When a neutral Mg vacancy in CaMgAu2 [P4/mmm] (32-atom cell, from the pure elements) is calculated with hybrid DFT (HSE06) (remark: doubtful: it includes the strain energy of another functional's geometry), the formation energy is 1.58 eV.

When the neutral nickel vacancy (VNi) (site 2 of 3) in Ni3PtFe4 [Pmma, orthorhombic] (relative to the pure elements, supercell of 32 atoms) is calculated with DFT (r2SCAN), the formation energy is 1.99 eV.

When the neutral manganese vacancy (VMn) (site 1 of 2) in Mn4GeS8 [R-3m, rhombohedral] (relative to the pure elements, supercell of 26 atoms) is calculated with r2SCAN+rVV10, the formation energy is 1.59 eV.

When the neutral magnesium vacancy (VMg) (next to 3 S and 1 Se) in Cd3Mg2SSe4 [Cm, monoclinic] (relative to the pure elements, supercell of 30 atoms) is calculated with DFT (r2SCAN), the formation energy is 5.86 eV.

When a neutral oxygen interstitial (O_i) in Zn7CdO8 [P3m1, trigonal] (relative to the pure elements, supercell of 48 atoms) is calculated with MACE-MPA-0 (machine-learned potential), the formation energy is 1.21 eV.

When the neutral nitrogen vacancy (VN) in InZr4N [P2/m, monoclinic] (relative to the pure elements, supercell of 24 atoms) is calculated with hybrid DFT (HSE06) (remark: doubtful: it includes the strain energy of another functional's geometry), the formation energy is 4.05 eV.

We ran vdW-DF2 on a neutral As-on-S antisite (next to 1 S) in a sheet of AsS2 (30-atom cell, S-rich) (remark: doubtful: it includes the strain energy of another functional's geometry) and found that its formation energy is 1.11 eV.

We ran hybrid DFT (HSE06) on a neutral boron interstitial (B_i) in AgCa2N [Cmcm, orthorhombic] (relative to the pure elements, supercell of 32 atoms) (remark: doubtful: it includes the strain energy of another functional's geometry) and found that its formation energy is 0.55 eV.

We ran hybrid DFT (HSE06) on a neutral zinc interstitial (Zn_i) in ZnPtSc [Cmcm, orthorhombic] (relative to the pure elements, supercell of 36 atoms) (remark: doubtful: it includes the strain energy of another functional's geometry) and found that its formation energy is 1.60 eV.

We ran hybrid DFT (HSE06) on the neutral rhodium vacancy (VRh) (5-fold site) in Rh5Ge7 [I4mm, tetragonal] (36-atom supercell, Ge-rich conditions) (remark: doubtful: it includes the strain energy of another functional's geometry) and found that its formation energy is 2.39 eV.

When a neutral zinc antisite on the bismuth site (ZnBi) in BiZnCoLa2 [P4/mmm, tetragonal] (relative to the pure elements, supercell of 30 atoms) is calculated with hybrid DFT (HSE06) (remark: doubtful: it includes the strain energy of another functional's geometry), the formation energy is 2.16 eV.

When a neutral La vacancy in SrLaPt2P2 [P-3m1] (24-atom cell, from the pure elements) is calculated with DFT (PBEsol), the formation energy is 5.49 eV.